Calculated properties

NaZn2InTe4 (I-42m); r²SCAN with spin-orbit coupling; split-off energy of the valence edge in r2SCAN: 0.814 eV; spin splitting at the valence edge in r2SCAN: 0.000 meV; linear coefficient of the valence edge's spin splitting in r2SCAN: 0.02 eV Å; share of Rashba's pattern in the valence edge's spins in r2SCAN: 0.00 %; spin splitting at the conduction edge in r2SCAN: 0.000 meV